Calculated properties

According to HSE06 ΔSCF on r2SCAN+rVV10 geometries, a C atom (in C7H9O3Ru; bonded to H, O and 2 C; one of 2 alike) of the adsorbed product of the step O-Ru(EtCp)* + O3 → O-Ru(EtCpO3)* (earlier: Ru(EtCp)(dmpd) binds at O-H and loses dmpd as Hdmpd; dmpd = 2,4-dimethylpentadienyl) on (101) surface of α-cristobalite SiO2 with a single-silanol density of 4.9 nm⁻² (coverage 0.61 per nm²) (remark: not checked against measurements; the product may have lower forms) has a core-level C 1s binding-energy shift (relative to C bonded to H, 2 C and Ru in gaseous Ru(EtCp)(dmpd), C-C 1.43 Å, C-Ru 2.22 Å) of 2.22 eV.

At the HSE06 on r2SCAN geometries level, the recoil ejection of SiF from the surface of slab of Si(100)-(2×1) with the dimer atoms capped by one OH each along one side of the row and one H each along the other, and 3.4 OH per nm² subsequently exchanged for F (kick along the outward normal to the group SiF as a whole, which has 3 Si-Si bonds to the surface and whose Si lies 1.51 Å below the highest atom, 1.18 nm² cell at 0 K) (remark: the same calculation in r2SCAN missed its lab check on differences between elements' cohesive energies) shows a frozen-fragment dissociation energy for loss of neutral SiF of 6.46 eV.

According to PBEsol, 4-atom Sb cluster on the clean buckled-dimer Ge(100)-p(2×2) surface (lowest form found, unreacted with the surface) (remark: the same calculation in r2SCAN+rVV10 missed its lab check; may include a change of the surface itself; the intact adatom is only metastable) has an energy gain per atom on clustering of isolated adatoms (positive if clustering is favourable) of 0.58 eV and an adatom detachment energy (one atom, final state an isolated adatom) of 1.12 eV.

At the r2SCAN+rVV10//rev-vdW-DF2 level, the reaction CH2CHCH* + O* → CHCHCH* + OH* on Pt(111) (remark: the same calculation in rev-vdW-DF2 missed its lab check) shows an Ea relative to separately adsorbed reactants of 1.45 eV.

According to HSE06, Mn on Ti's site in rutile TiO2 [P42/mnm] (charge -2, spin 5/2, about D2h symmetry, nucleus: O with 2 Ti at 1.85 to 1.88 Å and 1 Mn at 2.11 Å, 2.11 Å from the atom with the most spin, mean of 4 alike) has an isotropic ¹⁷O HFCC of -6.90 MHz, a ¹⁷O anisotropic HFCC A_aniso (A∥ = A_iso + 2A_aniso) of -0.80 MHz, a ¹⁷O quadrupole coupling constant of 1.32 MHz, a ηQ of 0.62, a net spin within the atom's Voronoi cell of 0.037 electrons and a s-orbital spin population in the atom's PAW sphere of 0.003 electrons.

At the DD-PBE0 on HSE06 geometries level, the chlorine–chlorine complex (Cl(O)–Cl(O)) in corundum (Al2O3) (charge +1, spin 1/2, about C1 symmetry, nucleus: Cl with 3 Al at 2.13 to 2.28 Å, part of the defect, 2.86 Å from the atom with the most spin) (remark: this charge is never the stable one; the isotropic part lacks core polarization) shows a ³⁵Cl isotropic HFCC of 1.88 MHz and an anisotropic ³⁵Cl hyperfine parameter b (A∥ = a + 2b) of 0.15 MHz.

According to HSE06, the indium–hydrogen complex (In(Hf)–H(i)) in baddeleyite-type HfO2 (net spin 1 μB at charge +1 and 0 μB at charge 0) (remark: the host also self-traps holes; such energies were too low in their lab check) has an optical ionization energy (vertical) for hole detrapping from charge +1 of 1.94 eV.

According to r²SCAN, HfO2 with the monoclinic P21/c structure, N incorporated on 3.12% of anion sites, O-site vacancies (1.56%) providing charge compensation (clamped to the polar phase's (111) plane at -2% biaxial strain, in its own lowest orientation, Hf32O61N2 cell) (remark: not checked against measurements; the monoclinic phase is strongly distorted) has a total energy relative to the ferroelectric orthorhombic (Pca2_1) film of -7.4 meV per formula unit.

At the RPBE on r2SCAN+rVV10 geometries level, a shorted capacitor of polar (Pca21) Hf0.5Zr0.5O2 (001) between O-ended IrO2(100) electrodes (8 cation planes thick, ordered alloy, rutile IrO2 strained to fit the film, abrupt single-domain model, polarization counted from cubic fluorite, with 1/2 O removed for each outermost cation at its top interface) (remark: not checked against measurements; an electrode reconstructed; such voltages were far off in lab checks, mostly with the wrong sign) shows a built-in potential Vbi (n-type Schottky barrier at the top electrode minus that at the bottom, at D = 0) of -0.71 V.

According to collision-limit rate theory on ωB97M-V//ωB97X-D3(BJ), the reaction of TaH3F2 with H2 to form TaH4F and HF in the gas phase (remark: this method missed its lab check on rates; no saddle was found, and the real rate may be far lower) has a log10 of the upper-bound bimolecular rate constant in cm³/(molecule·s) at 100 °C (high-pressure limit) of -38.0, a log10 of the upper-bound bimolecular rate constant in cm³/(molecule·s) at 200 °C (high-pressure limit) of -31.5, a log10 of the upper-bound bimolecular rate constant in cm³/(molecule·s) at 300 °C (high-pressure limit) of -27.3 and a log10 of the upper-bound bimolecular rate constant in cm³/(molecule·s) at 400 °C (high-pressure limit) of -24.3.

According to PBEsol, an isolated Na adatom on Mo(100) (remark: the same calculation in r2SCAN+rVV10 missed its lab check on metal adatoms) has an adatom adsorption energy, E_ads = E(slab+atom) − E(slab) − E(atom) of -1.989 eV.

According to rev-vdW-DF2, the reaction Al(dmap)(CH3)2* → Al(dmap)(CH3)* + CH3* on Al/Cu-terminated θ-CuAl2(101) (dmap: 1-dimethylamino-2-propoxide) (remark: this method missed its lab check; the surface itself rearranges) has an activation energy from the adsorbed reactant of 0.56 eV and a TS energy vs. gas-phase reactant of -0.90 eV.

According to r2SCAN+rVV10, a neutral P atom on As's site in GaAs (110) (clean surface, in-plane strain −3.0%) (1.27 nm² cell) has a q(P) from Bader partitioning, first atomic layer of -0.80 e, a net Bader charge on the P atom in the second atomic layer of -0.90 e, a net Bader charge on the P atom in the third atomic layer of -0.91 e, a Bader charge of the P atom in the fourth atomic layer of -0.91 e and a Bader charge of P in the fifth subsurface layer of -0.91 e.

According to PBEsol, Au at the Σ5 (001) twist boundary in face-centred cubic Cu (one solute atom per 0.64 nm²) (remark: the same calculation in r2SCAN missed its lab check) has an E_seg at the most favorable segregation site, relative to a substitutional site in bulk Cu (negative if bound) of -0.53 eV.

At the rev-vdW-DF2 level, an ordered monolayer of the carboxylic acid C11H5F17O2 (R-COOH → RCOO* + ½ H2, R = 1H,1H,2H,2H-perfluorodecyl) on bare RuAl(110) (2.28 molecules per nm², 2 per cell) (remark: this kind of calculation missed its lab check; r2SCAN+rVV10's magnetism here may be an artefact) shows a height of the monolayer's topmost atom above that of the uncoated surface, excluding hydrogen atoms of 11.0 Å.

According to LAK on r2SCAN geometries, an O atom (bonded to 3 Ga; 2.83 Å from the defect) at an O vacancy holding two H (charge 0; as two H on metals; the missing O was bonded to 3 Ga; nearest metals Ga at 2.0 Å, Ga at 2.1 Å, Ga at 2.5 Å, Ga at 3.4 Å and In at 3.5 Å) in amorphous indium gallium oxide with an atomic In:Ga ratio of 1:5 (remark: such values missed their lab check; a learned potential made the glass) has a ¹⁷O quadrupole coupling constant (C_Q) of 4.58 MHz.